NaBrF2 in P63/mmc
functional: hybrid DFT (HSE06)
remark: without LO-TO splitting
highest phonon wavenumber at q = 0 (without LO–TO splitting): 530 cm-1

InBa5 in P4/mmm, under biaxial strain of +1.2% in the (100) plane
functional: DFT (r2SCAN)
remark: without LO-TO splitting
highest phonon wavenumber at q = 0 (without LO–TO splitting): 82 cm-1